Computed values

- pristine Ir(111), Cl atom (in Cl4Ta; bonded to Ta, and to Ir of the surface; one of 3 alike) of the adsorbed product of the step TaCl5 → TaCl4* + Cl*, 0.98 nm⁻² coverage: RPBE ΔSCF on r2SCAN+rVV10 geometries (remark: not checked against measurements; the product may have lower forms) core-level Cl 2p3/2 binding-energy shift (relative to Cl bonded to Ta in gaseous TaCl5, the mean over its unlike such atoms, after adding the adsorbate-free surface's work function) -1.79 eV